DFT results

rhombohedral ordered PbS0.6Se0.4 (space group R-3m, #166) by r2SCAN+rVV10 (remark: doubtful) → effective mass of electrons 0.15 m₀
hexagonal CsIrTe2 (space group P6_3/mmc, #194) by LDA (remark: without LO-TO splitting) → top zone-centre optical mode 181 cm-1